Calculations on monoclinic AgAuAl<sub>2</sub>O<sub>4</sub> (C2) with r2SCAN+D3(BJ) yield a conduction-band effective mass of 0.68 m0. With DFT (PBEsol), we obtain for orthorhombic CaB<sub>2</sub>Se<sub>4</sub> (Cccm) a conduction-band effective mass of 0.49 m0. With DFT (PBEsol), we obtain for trigonal Ba<sub>3</sub>HfMn<sub>2</sub>O<sub>9</sub> (P-3m1) (+3% shear deformation between [0001] and [11-20]) (remark: doubtful) a conduction-band effective mass of 0.60 m0. Calculations on tetragonal CsNaBr<sub>2</sub> (P4/nmm) (biaxially strained by -1.5% in the (001) plane) with optB88-vdW yield a conduction-band effective mass of 0.35 m0.